Within PBEsol, HfCu₃S₄ (space group #215) is found to have a shear modulus (Hill average) of 18.94 GPa, a Young's modulus (Hill average) of 48.61 GPa, an elastic constant C11 of 85.53 GPa, an elastic constant C12 of 13.26 GPa, an elastic constant C44 of 11.92 GPa and a Poisson's ratio (Hill average) of 0.283.
Within BEEF-vdW, Sc₄Ir₂Au (space group #166) is found to have a volume of 19.7 Å³ per atom.